DFT results

According to r2SCAN on HSE06 geometries, the F–F complex (F<sub>i</sub>–F<sub>i</sub>) in 4H-SiC (4H, q = -1, S = 1/2, approx. Cs point group) (remark: this charge is never the stable one) has a N↑ − N↓ summed over all C atoms of 0.84 electrons, a N↑ − N↓ summed over all F atoms of 0.09 electrons and a N↑ − N↓ summed over all Si atoms of 0.07 electrons.
At the PBEsol on HSE06 geometries level, the H interstitial in diamond (C) (spin-1/2 defect with charge 0 in a roughly D<sub>3d</sub> configuration) shows a N↑ − N↓ summed over all C atoms of 0.89 electrons and a N↑ − N↓ summed over all H atoms of 0.12 electrons.